Compound & Symmetry & Functional & Result \\
\hline
MgSiF6·6H2O & P21/c & r²SCAN+rVV10 & average QTAIM atomic volume of Mg 4.5 Å³; average QTAIM atomic volume of H 1.8 Å³; average QTAIM atomic volume of Si 2.3 Å³; average QTAIM atomic volume of O 18.9 Å³; average QTAIM atomic volume of F 14.7 Å³ \\
YBi3S6 & P21/m & r2SCAN meta-GGA & r2SCAN band gap without spin-orbit coupling 1.45 eV \\
tetragonal Ba1 Pd1 Si2 Sn1 & I4mm, no. 107 & r2SCAN meta-GGA & closest Pd–Si contact distance 2.48 Å; closest Sn–Si contact distance 2.78 Å; closest Ba–Sn contact distance 3.46 Å \\
MgCrV(PO4)2F2 & P-1 & r²SCAN+U & effective mass of electrons along the crystallographic b axis 1.1 mₑ \\